| crystal | symmetry | case | method | magnetic moment [μB/atom] |
|---|---|---|---|---|
| Fe₂Si | P3̄m1 | -0.5% biaxial strain in the (0001) plane | DFT-PBEsol | 0.67 |